Calculated properties

an In dangling bond (backed by two As and one O) near the interface of HfO2 on In-terminated InAs(001), 0.3 Å into the InAs from interface 1, the upper cation-terminated (001) face of InAs against HfO2, total charge 0, reaction: In• + HCl → In-Cl + H by r2SCAN (remark: one path at one site in one model; the released atom ends up bonded, not free; the start is hardly a minimum; not checked against measurements) → energy of the initial state relative to the neutral dangling bond alone and HCl in the gas 0.74 eV
DB_As (back bonds to two Ga) near the interface between Al2O3 and (001)-oriented GaAs with As termination, 0.7 Å into the GaAs from interface 1, the upper As-terminated (001) face of GaAs against Al2O3, total charge 0, reaction: among the atoms of As• + HCl, a step that breaks Cl-H and forms As-H and Al-Cl by r2SCAN (remark: one path at one site in one model; not checked against measurements) → energy of the initial state relative to the neutral dangling bond alone and HCl in the gas 0.57 eV
silicon dangling bond back-bonded to three carbon atoms near the interface of SiO2 on the polar basal faces of 4H-SiC (model #3), 0.6 Å into the 4H-SiC from interface 1, the Si face, (0001), of 4H-SiC against SiO2, total charge 0, reaction: Si• + HCl → Si-Cl + H by HSE06 (remark: one path at one site in one model; the released atom ends up bonded, not free; not checked against measurements) → energy of the initial state relative to the neutral dangling bond alone and HCl in the gas 0.38 eV, energy of the transition state relative to the neutral dangling bond alone and HCl in the gas 0.95 eV, energy of the final state relative to the neutral dangling bond alone and HCl in the gas -1.99 eV
a Ge dangling bond (backed by two Ge and one O) near the interface of Al2O3 on Ge(001), 0.9 Å into the Ge from interface 1, the upper (001) face of Ge against Al2O3, total charge 0, reaction: Ge• + HCl → Ge-Cl + H by r2SCAN+rVV10 (remark: one path at one site in one model; the released atom ends up bonded, not free; not checked against measurements) → energy of the initial state relative to the neutral dangling bond alone and HCl in the gas 0.10 eV, energy of the transition state relative to the neutral dangling bond alone and HCl in the gas 0.35 eV